Calculated properties

Sn-Cu compound SnCu (#63); mBEEF; DOS within ~0.2 eV of EF: 0.319 states/eV per atom; mean carrier speed at the Fermi energy: 11.59 10⁵ m/s
Ni2GaGe (nickel gallium germanide) (#194); DFT-PBEsol; bulk modulus B0: 155 GPa